DFT-PBEsol run on MgZnSe2 (R-3m) finished: theoretical max. energy gap near E_F = 0.301 eV, theoretical gap between the highest occupied and lowest unoccupied levels = 0.301 eV
PBEsol+D3(BJ) run on Ca4Te3Se (Pm-3m) finished: hole effective mass m_h* harmonically averaged over directions = 0.296 m₀, G_H = 30.75 GPa, Young's modulus E in the Hill approximation = 76.28 GPa, maximum zone-centre vibrational frequency of the computational cell = 212.1 1/cm, enthalpy of mixing ΔH_mix from the Fm-3m end members CaSe and CaTe = 34.62 meV atom⁻¹, Poisson's ratio (Voigt–Reuss–Hill average) = 0.240
HSEsol run on wurtzite ZnSe(10-10) slab (P63mc), 13.8 Å slab finished: theoretical minimum direct band gap = 2.677 eV; vs measured: bulk ZnSe (wurtzite, P63mc): band gap 2.8 eV (0 K, direct)
DFT-PBE run on PtCoSi4(11-20) slab (R-3m), 3.9 Å slab (remark: doubtful: it includes the strain energy of another functional's geometry) finished: surface energy = 1.34 J m-2
DFT-PBE run on Ti4S2Te5Se, sheet (remark: doubtful: the cell and its end members may not have kept one structure) finished: ΔE_mix vs. isostructural 2D Ti2SSe3 and 2D Ti2STe3 = -4.629 meV atom⁻¹
DFT-PBE run on In3PAs2(11-20) slab (P3m1), 6.4 Å slab (remark: doubtful: it includes the strain energy of another functional's geometry) finished: surface energy = 0.50 J m-2
DFT-PBEsol run on TiPtSi2(100) slab (Pmn21), 5.4 Å slab finished: density of states N(E) averaged over approximately E_F ± 0.2 eV = 0.966 states/eV per atom
DFT-PBE run on HfTiSi4 (F222), neutral Hf vacancy, periodic cell with 36 atoms finished: density of states N(E) averaged over approximately E_F ± 0.4 eV = 0.396 states/eV per atom
DFT-PBE run on PdNi3GeSi (P21/m), (010) surface, 7.5 Å film finished: work function φ = 4.79 eV
DFT (LDA) run on HfZr2N3(10-10) slab (P-3m1), 11.2 Å slab finished: density of states N(E) averaged over approximately E_F ± 0.2 eV = 0.382 states/eV per atom
DFT (r2SCAN) run on Ga6N3P2As (P3m1), Mg atom occupying a Ga lattice site (site 1 of 6), Mg doping level: 5.56% finished: length of lattice vector a = 3.524 Å, lattice constant c = 17.83 Å, mean dopant–neighbour distance over the 4 closest atoms = 2.383 Å, volumetric strain based on volume per atom = 0.148 %
rev-vdW-DF2 run on Sn2CuO3 (P4/nmm), two-dimensional (2D) nanosheet, 1 monolayer finished: E_form = -1.11 eV/atom